[rev-vdW-DF2] adsorbate-free Si0.5Ge0.5(001)-2×1, band of the antisymmetric deformation of CH3 bonded to Si (2 modes per cell) at the reacting site after the step SiH3CH3(g) → SiH2CH3* + H* (at the two atoms of one dimer (bare Si and bare Si)), computational cell 2.5 nm² in area (remark: the product may have lower forms): harmonic vibrational frequency (intensity-weighted average) = 1400 1/cm
[rev-vdW-DF2] sublimation 1/2 Ga2(C4H7O3)2(Me)4(s) → GaC6H13O3(g) (C4H7O3 has SMILES COC(=O)C(C)[O-]), crystal of discrete molecules, P21, 2 f.u. per primitive cell (remark: this method missed its lab check on differences between like compounds; this functional's sublimation energies depend on the pseudopotentials): electronic sublimation energy (no vibrational corrections) = 115.0 kJ/mol, heat of sublimation at 298 K = 109.0 kJ/mol
[HSE06-D3(BJ)//r²SCAN+rVV10 with a ωB97M-V cluster correction] otherwise hydrogen-covered diamond (111) surface, reaction BH2* → BH* + H* (decomposition of an adsorbed fragment; the group's H moves to a surface C atom that is two bonds from its site) at two neighbouring top atoms (C-BH2 and bare C), simulation box cross-sectional area: 0.88 nm2 (remark: not checked against measurements): reaction energy = 0.11 eV
[GGA-PBEsol] a single W adatom on Ta(110) with Ag in a quarter of its top layer (remark: the same calculation in r2SCAN+rVV10 missed its lab check on metal adatoms; the added element's arrangement is assumed): energy change on adsorbing an isolated atom on the surface (negative if bound) = -6.566 eV
[r²SCAN] amorphous In-Ga mixed oxide with a molar In-to-Ga ratio of 1:2, Ga atom (bonded to 4 O; 3.37 Å from the defect) at interstitial H (charge -1; as H on metal; nearest metals Ga at 1.5 Å, Ga at 2.8 Å, Ga at 3.0 Å, Ga at 3.3 Å and In at 3.4 Å) (remark: not checked against measurements; a learned potential made the glass; usually not the lowest form at this charge; without the cell's charged background, about 0.2 eV higher per unit of positive charge; with the core hole its sign may differ): Ga 1s binding energy shift in the initial-state approximation, relative to the Ga mean in the pristine film = 0.31 eV, change in the atom's initial-state Ga 1s binding energy on introducing the defect = 0.01 eV
[rev-vdW-DF2] AlH(CH3)2* → Al(CH3)2* + H* on Al-terminated Al3Ti(110) with 17.1 Al/nm² preadsorbed, slab area 1.4 × 10⁻¹⁴ cm² per cell (remark: this method puts whole depositions too far uphill): reaction energy with each species adsorbed separately = 0.19 eV
[r²SCAN] amorphous In-Zn mixed oxide with a molar In-to-Zn ratio of 1:2, O atom (bonded to 2 In and 2 Zn; 3.39 Å from the defect) at interstitial H (charge +1; as a hydroxyl; nearest metals Zn at 2.4 Å, Zn at 2.5 Å, Zn at 2.5 Å, In at 2.6 Å and Zn at 2.6 Å) (remark: such values missed their lab check; a learned potential made the glass): ¹⁷O NMR quadrupolar coupling parameter C_Q = 2.18 MHz, quadrupolar asymmetry parameter ηQ = 0.73
[r²SCAN+rVV10] Bi adatom on Zr(0001) (remark: this method missed its lab check on barriers; the slab's magnetism may be an artefact): minimum activation energy for surface diffusion by hopping = 0.056 eV
[r²SCAN+rVV10 with HSE06 band edges] In3AlAs4 (P-43m), Pb on Al's site, an ordered alloy, in the growth that favours it most, with chemical potentials relative to the elements of -0.17 eV for Pb and -1.22 eV for Al (remark: not checked against measurements): formation energy in the +1 charge state with the Fermi level at the valence band maximum = -0.06 eV, formation energy in the -1 charge state with the Fermi level at the valence band maximum = 2.41 eV, E_form (EF at midgap) = 0.46 eV
[RPBE//rev-vdW-DF2] NiCl2 adsorbed on Ni/Si-terminated NiSi(010) (axes b < a < c) (remark: the same calculation in rev-vdW-DF2 missed its lab check on binding energies; some starts fell apart, so it may be short-lived): ΔG_ads (harmonic approximation, 200 °C, 10 Pa) = -1.37 eV, ΔG_ads (harmonic approximation, 300 °C, 10 Pa) = -1.11 eV, ΔG_ads (harmonic approximation, 400 °C, 10 Pa) = -0.84 eV
[r²SCAN] Ga2O3 in the amorphous phase, O atom (bonded to 2 Ga; to 3 Ga without the defect; 3.84 Å from the defect) at interstitial H (charge -1; as a hydroxyl; nearest metals Ga at 2.4 Å, Ga at 2.4 Å, Ga at 2.9 Å, Ga at 3.3 Å and Ga at 3.4 Å) (remark: such values missed their lab check; a learned potential made the glass; metals trap two of the electrons; includes a lasting rearrangement of the glass): ¹⁷O NMR quadrupolar coupling parameter C_Q = 5.16 MHz, quadrupolar asymmetry parameter ηQ = 0.60
[TASK on r²SCAN geometries] GaAlAs2 (P-4m2) with Se on 6.25% of the As sites (1.4×10²¹ cm⁻³), ordered alloy, periodic array of neutral dopants, at the undoped r2SCAN lattice, no spin-orbit coupling (remark: not checked against measurements): folding-corrected band slope dE/dk at the Fermi surface relative to the undoped band's = 0.98, Bloch spectral weight of the unfolded band at the Fermi level EF = 95 %, contribution of selenium orbitals to the band on the Fermi surface (FS) = 4.4 %, contribution of the replaced host atom to the band at the Fermi surface before doping = 2.5 %
[r²SCAN ΔSCF] amorphous In-Zn mixed oxide with a molar In-to-Zn ratio of 1:5, Zn atom (neighbours O at 1.94, 1.97 and 2.09 Å; H at 1.66 Å; nearest metal Zn at 2.46 Å; 1.66 Å from the defect) at interstitial H (charge -1; as H on metal; nearest metals Zn at 1.7 Å, Zn at 1.7 Å, Zn at 2.6 Å, In at 2.6 Å and In at 3.3 Å) (remark: not checked against measurements; a learned potential made the glass; usually not the lowest form at this charge; without the cell's charged background, about 0.2 eV higher per unit of positive charge): XPS chemical shift ΔEb of the Zn 2p level relative to its mean in the defect-free film = 0.51 eV
[RPBE ΔSCF on r²SCAN+rVV10 geometries] adsorbate-free Pt(111), surface Pt atom (bonded to 9 Pt, and to C and W of the adsorbate; 0.2 Å above the adsorbate-free surface's top heavy atom) beside the adsorbed product of the step W(CO)5* → W(CO)4* + CO* (earlier: W(CO)6 dissociates at its bond to CO), adsorbate coverage of 0.94 per nm² (remark: its lab check passed, but had no case like this; the program warned about the relaxation's electronic state; the product may have lower forms): binding energy of the Pt 4f7/2 photoemission line (zero at the Fermi level, calibrated using one measured line) = 71.09 eV, Pt 4f7/2 binding energy shift relative to the substrate peak = 0.02 eV
[DD-r²SCAN] alpha-Al2O3 (R-3c), Y on Al's site next to a vacancy of O, net spin 0 μB at charge +2 and 1 μB at charge +1, in a metastable form at charge +2 (remark: such values missed their lab check): vertical emission energy for radiative electron capture at charge state +2 = 4.41 eV, vertical electron photoionization energy of the defect in charge state +1 = 7.32 eV, Eem^vert (h⁺ capture, initial q = +1) = 2.83 eV, vertical excitation energy from the VBM to the defect level, initial charge state +2 = 5.74 eV
[HSE06] B1 MgO, B-B pair (B_Mg–B_Mg), charge -1, spin 1/2, about C2v symmetry, nucleus: Mg with 6 O at 2.05 to 2.20 Å, 2.7 Å from the atom with the most spin, mean of 4 alike (remark: the isotropic part lacks core polarization): magnesium-25 hyperfine interaction along the principal axis of weakest coupling = 0.69 MHz, principal value of A(²⁵Mg) with the second-largest magnitude = 0.96 MHz, principal value of A(²⁵Mg) with the greatest magnitude = 1.13 MHz
[HSE06+D3(BJ)//r²SCAN+rVV10] a 6-atom Fe cluster on monolayer 1T-HfS2, lowest form found, unreacted with the surface (remark: the same calculation in r2SCAN+rVV10 missed its lab check; rests on an intact structure that is metastable against reacting with the surface): energy per atom to break the cluster up completely into isolated adatoms on the surface = -0.30 eV, per-atom atomisation energy of the adsorbed cluster into gas-phase atoms, leaving the clean slab = 2.33 eV, fragmentation energy into adsorbed clusters of 4 and 2 atoms = 0.68 eV
[HSE06] N_O with added F near the a-SiO2/a-InGaZnO4 interface, a-InGaZnO4 side of interface 1, d = 6.5 Å (remark: one site in one model; a metastable level; the glass itself may hold the carrier; includes a wider rearrangement of the stack; an unsure charge correction; its depth differs with its charge; this method missed its lab check): (+2/+1) charge transition level above the VBM of amorphous InGaZnO4 = 1.98 eV
[r²SCAN+rVV10] adsorbate-free Mo(110), band of the up-and-down vibration of H bonded to three Mo (mixed with the in-plane vibration of H bonded to three Mo; one mode per cell) at the reacting site after the step N2H4 → NHNH2* + H* (N2H4 dissociates at a bond to H), computational cell 1.1 nm² in area (remark: the product may have lower forms): relative weight of the specified vibration in the band = 66 %
[HSE06] diamond cubic Si (Fd-3m), Pt on Si's site next to Se on Si's site, charge 0, spin 1, about C3v symmetry, nucleus: Si with 4 Si at 2.36 Å, 3.81 Å from the atom with the most spin, mean of 6 alike (remark: the ground state is unsure; sensitive to the k-mesh): ∫(ρ↑ − ρ↓) dV over the atom's Voronoi cell = 0.048 electrons, s contribution to the site's PAW-sphere spin magnetisation = 0.005 electrons, Np↑ − Np↓ in the atom's PAW sphere = 0.009 electrons, d-orbital spin population in the atom's PAW sphere = 0.004 electrons
[harmonic transition-state theory on optB88-vdW//rev-vdW-DF2] reaction Ni(CH2CHCH2)(Cp)* → Ni(CH2CCH2)(Cp)* + H* on Ni-terminated δ-Ni2Si(100) (axes b < a < c) precovered with 5.7 CH3 per nm², slab area 1.05 × 10⁻¹⁴ cm² per cell (remark: the same calculation in rev-vdW-DF2 missed its lab check on clean surfaces' barriers; the layer rearranges into a higher form than its reference, and a lower one may exist; may be too fast, as any rise to the separated fragments isn't counted): log10 kf(200 °C) in s⁻¹ = 5.0, log10 kf(300 °C) in s⁻¹ = 6.4, log10 kf(400 °C) in s⁻¹ = 7.4
[r²SCAN+rVV10] fluorinated (-111) surface of monoclinic ZrO2 with 18.0 F atoms per nm², top Zr atom (originally bonded to 6 F; already out on the surface, 6.4 Å from its lattice site), reconstructed surface, 1.33 nm² cell (remark: the surface has many rebuilt forms, and lower ones may exist; the surface is metastable, as it has a lower form): Zr Bader charge = 2.82 e, shortest bond length between the Zr atom and the surface = 2.21 Å
[r²SCAN+rVV10] free-standing (110)-oriented anatase TiO2 film (I41/amd, 12 cation layers thick), surface loading of 3 H2O for every 25 Å² of each face (remark: not checked against measurements; some molecules are loosely bound and turn easily; sensitive to the arrangement of H): bulk-referenced out-of-plane strain between cation planes 7 and 8 (labeled from the higher-vacuum-level side) = -0.9 %, bulk-referenced out-of-plane strain between cation planes 8 and 9 (labeled from the higher-vacuum-level side) = 1.1 %, bulk-referenced out-of-plane strain between cation planes 9 and 10 (labeled from the higher-vacuum-level side) = -1.7 %, bulk-referenced out-of-plane strain between cation planes 10 and 11 (labeled from the higher-vacuum-level side) = 2.9 %, bulk-referenced out-of-plane strain between cation planes 11 and 12 (labeled from the higher-vacuum-level side) = -4.4 %
[r²SCAN on HSE06 geometries] wurtzite AlN (P63mc), Mg on Al's site next to a vacancy of N, charge +1, spin 1/2, about Cs symmetry, nucleus: N with 4 Al at 1.85 to 1.91 Å, 1.85 Å from the atom with the most spin, mean of 2 alike: ¹⁴N NQCC = 0.47 MHz, ∫(ρ↑ − ρ↓) dV over the atom's Voronoi cell = 0.033 electrons